GW (G0W0 from r²SCAN) gives the (100) facet of Ca$_{2}$AsH [P4/nmm] (6.5 Å film) a theoretical band gap of 2.97 eV. DFT (PBEsol) gives the (001) surface of Mn6Co5Pt [Immm] (6.1 Å film) a theoretical band gap of 0.00 eV. DFT (PBEsol) gives a slab model of the (001) surface of intermetallic Fe$_{4}$Al$_{3}$ (about 10 Å thick ({100} on the underlying cubic axes), with Ga for the outermost Al) a theoretical band gap of 0.00 eV. hybrid DFT (HSE06) predicts that intermetallic NbCo [P6$_{3}$/mmc] has a theoretical band gap of 0.00 eV.